According to PBEsol ΔSCF on HSE06 geometries, a Si atom (bonded to 1 H at 1.50 Å, 2 O at 1.63 to 1.65 Å and 1 Si at 2.41 Å; bonded to the added H; 0.4 Å into the amorphous SiO2 from the Si/SiO2 interface at the channel's upper face) at interstitial H (charge -1; 1.4 Å into the amorphous SiO2 from the Si/SiO2 interface at the channel's upper face) in a stack of HfO2/SiO2 on a (001)-oriented silicon substrate (remark: atoms' shifts narrowly missed their lab check; one small model of the interface; the frozen core made Si's shifts 12% too large in test molecules) has a core-level Si 2p binding-energy shift (relative to the same atom without the defect) of -0.30 eV, an initial-state part of the Si 2p shift (relative to the same atom without the defect) of -0.54 eV and a final-state (screening) part of the Si 2p shift (relative to the same atom without the defect) of 0.24 eV.
At the r2SCAN+rVV10 level, the reaction Si-O + CH3OH → Si-OCH3 + H-O of one molecule with one Si-O bond in methylated silica glass (SiCOH) with equal numbers of methyl groups and Si atoms (simulation cell Si22C22O33H66) (pre-reaction complex at one representative 1.63 Å Si–O bond, attacked Si coordinated by 3 O and 1 C, leaving O by 2 Si, Si–O–Si angle 148°) (remark: the glass is a bond-switching model) shows a Bader charge of the attacked Si of 3.15 e, a Bader charge of the leaving O of -1.65 e, a Bader charge of the molecule's O of -1.19 e and a Bader charge of the transferred H of 0.63 e.
According to HSE06-D3(BJ) on r2SCAN+rVV10 geometries, one F atom on free-standing monolayer 1H-MoS2 with a double S vacancy spanning both faces at minimum separation (permeation TS) (remark: bonds of the sheet break open) has a net spin moment of 1 μB, a size of the largest atomic moment that opposes the main one (in its PAW sphere) of 1.09 μB, a size of the largest atomic moment (in its PAW sphere) of 1.26 μB and a calculated gap between the filled and empty levels at Γ (in a periodic sheet of 79 atoms) of 1.46 eV.
At the B3LYP-D4/C-PCM level, the second transition state in the aqueous cleavage of the Si-Si bond of Si(OH)2-Si on an edge of a ten-atom cage cut from silicon and capped with H, as on a (100) face (a cluster model of silicon) by NH2O⁻ (3 further explicit waters, etchant at 1 mol/L, associative path; at this point: Si-Si breaks) shows a Si-Si distance (bond to the leaving group) of 3.082 Å and a magnitude of the imaginary frequency of 53 cm-1.
According to HSE06 on r2SCAN geometries, an O atom (bonded to 2 In and 2 Zn; 3.72 Å from the defect) at an O vacancy (charge 0; the missing O was bonded to 1 In and 2 Ga; nearest metals In at 1.6 Å, Ga at 1.8 Å, Ga at 2.1 Å, In at 2.9 Å and In at 3.6 Å) in a-InGaZnO (In:Ga:Zn = 2:3:1) (remark: such values missed their lab check; a learned potential made the glass) has a quadrupole coupling C_Q of ¹⁷O of -1.92 MHz.
At the LAK on r2SCAN geometries level, CdTe:Cl (F-43m, N_Cl = 2.3×10²⁰ cm⁻³, 1.56% of Te sites) (ordered doping with neutral centers, lattice parameters constrained to undoped r2SCAN+rVV10 values, excluding spin-orbit coupling) (remark: not checked against measurements) shows a number of free electrons per dopant of 1.
According to DD-PBE0 on HSE06 geometries, interstitial Re in diamond cubic Si (Fd-3m) (charge 0, spin 1/2, about D2 symmetry, nucleus: Si with 4 Si at 2.35 to 2.36 Å, 4.5 Å from the atom with the most spin, mean of 4 alike, the higher in axial coupling's size of 2 such) has a net spin on the atom (in its Voronoi cell) of 0.007 electrons.
According to PBEsol, the band of the O-H stretch of hydrogen-bonded OH bonded to Si (one mode per cell) at the reacting site after the step O-HfCl(OH)2* + H2O → O-Hf(OH)3* + HCl (earlier: HfCl4 binds at O-H and loses Cl as HCl, then H2O replaces the grafted group's Cl with OH, releasing HCl (twice)) on (101)-oriented alpha-cristobalite SiO2 with 4.9 Q3 Si-OH surface sites per nm² (1.6 nm² supercell) (remark: such values missed their lab check in r2SCAN+rVV10; the product may have lower forms) has a harmonic wavenumber of 3055 cm-1.
According to ωB97X-D3(BJ), the oxidative addition reaction RhH(CO)3 + SiHCl3 → RhH2(SiCl3)(CO)3 in the gas phase has an activation entropy at 298 K and 1 bar (from separated reactants, singlet path) of -175.6 J/(mol K) and a zero-point contribution to the activation enthalpy (from separated reactants, singlet path) of 2.6 kJ/mol.
According to r2SCAN, 3C-SiC (F-43m) with Se on 6.25% of the C sites (3.0×10²¹ cm⁻³) (periodic array of neutral dopants, at the undoped r2SCAN lattice, site symmetry -43m) (remark: not checked against measurements) has a mean nearest-neighbor distance of Se of 2.267 Å, a displacement of Se from the lattice site of 0.00 Å and a mean nearest-neighbor distance of the replaced atom in the undoped host of 1.887 Å.
According to harmonic transition-state theory on optB88-vdW//rev-vdW-DF2, SiH3Cl(ads) → SiH3(ads) + Cl(ads) on Me-amd-precovered (1.9 nm⁻²) Ni/Si-terminated NiSi(111) (1.54 nm² cell, Me-amd: N,N'-dimethylacetamidinate) (remark: the same calculation in rev-vdW-DF2 missed its lab check on clean surfaces' barriers; an adsorbed state may be short-lived; the saddle has no imaginary mode on a rigid slab; the layer rearranges into a higher form than its reference, and a lower one may exist; the search may have missed a lower arrangement of the layer; a lower path, on which other bonds change too, may exist; the barrier may be too low, as DFT didn't follow the whole path; getting through the layer probably has a higher barrier) has a log10 of the forward rate constant in s⁻¹ (200 °C) of 5.5, a log10 of the forward rate constant in s⁻¹ (300 °C) of 6.5 and a log10 of the forward rate constant in s⁻¹ (400 °C) of 7.2.
At the DD-r2SCAN level, a pair made of substitutional O on the N site and substitutional B on the Si site (O_N–B_Si) in beta-Si3N4 (nitrogen site having 3 silicon neighbours, mean distance 1.74 Å, excess of spin-up over spin-down worth 1 μB at charge -1 and 0 μB at charge -2, charge -2 relaxed to a metastable form) (remark: one charge is never the lowest (negative U); the pair isn't bound at some charges) shows a mass-weighted displacement ΔQ between the charge states (-1/-2) of 2.08 amu^½ Å and a largest displacement of an atom between the charge states (-1/-2) of 0.19 Å.
At the optB86b-vdW level, a bilayer of WSiGeN4 (N-Si-N-W-N-Ge-N from the bottom) on MoSi2N4 sliding from AbBcBbA BaAcAaB to AbBcBbA CbBaBbC stacking (sites lettered from the bottom, anions in capitals, strained to a common lattice) (remark: not checked against measurements; this method probably binds layers somewhat too strongly) shows an interlayer binding energy (in AbBcBbA BaAcAaB stacking) of 29.91 meV/Å², a sliding barrier (out of AbBcBbA BaAcAaB stacking) of 43.40 meV per unit cell, a sliding barrier per area (out of AbBcBbA BaAcAaB stacking) of 5.840 meV/Å² and a sliding barrier (out of AbBcBbA CbBaBbC stacking) of 0.56 meV per unit cell.
At the RPBE//rev-vdW-DF2 level, Mo(PhEt)2 adsorbed on Mo(110) precovered with 9.1 CO per nm² (1.75 nm² cell, PhEt: ethylbenzene) (remark: the same calculation in rev-vdW-DF2 missed its lab check on clean surfaces; includes a transfer of charge that depends on the cell, and is probably overstated; it binds differently on the clean surface) shows a change in adsorption energy from the clean surface (positive if weaker) of -1.13 eV.
According to PBE0-D3(BJ)/SMD//B3LYP-D4, Ti(OH)3–OTi(OH)3 + H3O⁺(aq) (Ti–O acid hydrolysis, TiO2 cluster model) (no extra explicit H2O, [etchant] = 1 M, hydrolytic pathway) (remark: this method missed its lab check; the change with temperature is unreliable; the metal has fewer neighbors than in many solids, so may react far more easily than its film; the metal may hold too few waters; with so few waters the barrier may be far off; ωB97M-V's barriers on metals are below measured ones; forms with a further bridge, which can be much lower, were left out) has a log10 of the Eyring rate per bond in s⁻¹ (80 °C, 1 mol/L of etchant) of 5.4 and a log10 of the Eyring rate per bond in s⁻¹ (160 °C, 1 mol/L of etchant) of 6.9.
At the rev-vdW-DF2//r2SCAN+rVV10 level, the reaction Ga(NH3)* + 3 F* → Ga vacancy + GaF3(NH3)(g) at a top Ga atom (originally bonded to 5 F) on non-crystalline GaF3 (surface unit cell of 1.39 nm²) (remark: not checked against measurements; one site of one small amorphous model) shows a desorption energy of the etch product of 2.39 eV.